a-Si3N4 surface bearing 4.3 NH2 groups and 4.3 NH groups per nm², reaction MoOF4 → MoOF3* + F* (opening one of the surface's Si-N bonds), in-plane cell area 1.16 nm²
functional: optB88-vdW//r2SCAN+rVV10
remark: r2SCAN+rVV10 missed its lab check on barriers; an electron probably moves on adsorption; its edge-sharing tetrahedra may be unusually reactive; one patch of a glass that a learned potential made; the slab has a lower form
activation barrier (from the adsorbed state): 0.71 eV